PW91 predicts that a 2D sheet of gold(I) iodide has a CBM depth below vacuum of 2.9 eV.